* tetragonal MoSi<sub>2</sub> (I4/mmm), (001) cleavage through a layer of interstitial C, C11b structure, 2.44 C per nm² or 1 per 4 primitive cells of the plane, charge-neutral cell, cleaved between atomic planes 1.33 Å apart, Si-terminated on both sides: r²SCAN+rVV10 on r²SCAN geometries (remark: not checked against measurements) segregation energy per C atom from the bulk to the relaxed fracture surface (negative for an embrittler) -3.92 eV, relaxed (W<sub>sep</sub> − W<sub>sep</sub>,pure)/W<sub>sep</sub>,pure -28.0 %, ideal work of separation to form two relaxed surfaces 3.94 J m-2